Computed values

With HSE06, we obtain for Ga substituting for Si in tetragonal SiS2 (I-42d) (1 in 8) (remark: doubtful) a total spin magnetic moment of the cell of 1 μ_B.

With HSE06, we obtain for a (11-20) slab of Ba₂AuN (R3m, rhombohedral) (4.0 Å film) an ionization energy of 3.24 eV.

With LDA, we obtain for a (110) slab of CsHgBrI₂ (P2₁/m, monoclinic) (10.2 Å film) an electron affinity χ of 4.09 eV.

Calculations on Ga substituting for Hg in HgB4O7 (Pmn21) (1 in 4) with HSE06 yield a theoretical maximum gap around the Fermi energy of 3.642 eV, a theoretical energy gap between occupied and unoccupied states of 1.382 eV, a total spin magnetic moment of the cell of 1 μ_B and a maximum local spin moment of 0.263 μ_B.